DFT results

| Crystal | Functional | Remark | Result |
|---|---|---|---|
| stepped Ta(110) surface with a single Mg adatom at a close-packed step | transition-state theory on PBEsol | the same calculation in r2SCAN+rVV10 missed its lab check on barriers; only a scale, as the barrier is under 3 kT | k_terrace per path for hopping (T = 250 °C) 1.1e+11 s⁻¹; k_terrace per path for hopping (T = 400 °C) 2e+11 s⁻¹ |
| a single Au adatom at an A step (with a square microfacet) of Zr(0001) | transition-state theory on r2SCAN+rVV10 with PBEsol's prefactor | this method missed its lab check on barriers; the slab's magnetism may be an artefact; only a scale, as the barrier is under 3 kT | k_terrace per path for hopping (T = 400 °C) 7.7e+10 s⁻¹ |
| single Mg adatom at a square-microfacet (A-type) step on the Hf(0001) surface | transition-state theory on r2SCAN+rVV10 with PBEsol's prefactor | this method missed its lab check on barriers; the program warned about an electronic state; the slab's magnetism may be an artefact; only a scale, as the barrier is under 3 kT | k_terrace per path for hopping (T = 400 °C) 1.7e+11 s⁻¹ |
| lone Mg adatom on stepped Pt(111) at the B step (triangular microfacet) | transition-state theory on RPBE with PBEsol's prefactor | the same calculation in r2SCAN+rVV10 missed its lab check on barriers | k_terrace per path for hopping (T = 25 °C) 2.5e+10 s⁻¹; k_terrace per path for hopping (T = 100 °C) 6.6e+10 s⁻¹ |
| a single Mg adatom at an A step (with a square microfacet) of Cu(111) | transition-state theory on RPBE with r2SCAN+rVV10's prefactor | the same calculation in r2SCAN+rVV10 missed its lab check on barriers; only a scale, as the barrier is under 3 kT | k_terrace per path for hopping (T = 25 °C) 8.2e+11 s⁻¹; k_terrace per path for hopping (T = 100 °C) 9.8e+11 s⁻¹; k_terrace per path for hopping (T = 250 °C) 1.2e+12 s⁻¹; k_terrace per path for hopping (T = 400 °C) 1.3e+12 s⁻¹ |
| single Mg adatom at a square-microfacet (A-type) step on the Ti(0001) surface | transition-state theory on PBEsol | the same calculation in r2SCAN+rVV10 missed its lab check on barriers; only a scale, as the barrier is under 3 kT | k_terrace per path for hopping (T = 25 °C) 9.6e+11 s⁻¹; k_terrace per path for hopping (T = 100 °C) 1.2e+12 s⁻¹; k_terrace per path for hopping (T = 250 °C) 1.6e+12 s⁻¹; k_terrace per path for hopping (T = 400 °C) 1.9e+12 s⁻¹ |
| stepped Au(100) surface with a single Pd adatom at a close-packed step | transition-state theory on PBEsol with r2SCAN+rVV10's prefactor | the same calculation in r2SCAN+rVV10 missed its lab check on barriers | k_terrace per path for hopping (T = 25 °C) 0.00011 s⁻¹; k_terrace per path for hopping (T = 100 °C) 0.23 s⁻¹; k_terrace per path for hopping (T = 250 °C) 1300 s⁻¹; k_terrace per path for hopping (T = 400 °C) 160000 s⁻¹ |
| stepped Rh(100) surface with a single W adatom at a close-packed step | transition-state theory on PBEsol | the same calculation in r2SCAN+rVV10 missed its lab check on barriers; the adatom is metastable, as it's lower once it enters or rearranges the surface | k_terrace per path for hopping (T = 25 °C) 1.3e-16 s⁻¹; k_terrace per path for hopping (T = 100 °C) 6.3e-11 s⁻¹; k_terrace per path for hopping (T = 250 °C) 0.00019 s⁻¹; k_terrace per path for hopping (T = 400 °C) 0.73 s⁻¹ |